Calculated properties

| formula | system | method | remark | E(+1/0) − E_V, with E_V of amorphous In₃GaZn₂O₈ [eV] |
|---|---|---|---|---|
| Ti on In's site near the interface of amorphous HfO2 on amorphous In3GaZn2O8 | 0.9 Å into the amorphous In3GaZn2O8 from interface 2, at a site bonded to 6 O | TASK | one site in one model; one charge is only metastable; the glass itself may hold the carrier | 2.60 |